According to PBEsol, Sb replacing Co (SbCo) in B20 cobalt monosilicide (space group P2_13, No. 198) (25% Sb doping) has a mean distance between the dopant and its 13 nearest neighbours of 3.039 Å and a change in average atomic volume of 34.93 %.